## Mg3PAs (space group Pmm2, no. 25), neutral point defect Va_As, 30-atom cell, from the pure elements
PBEsol results
defect formation energy: 3.14 eV

## Cd2STe (space group Pmn21, no. 31)
LDA results
volume: 28.6 Å³/atom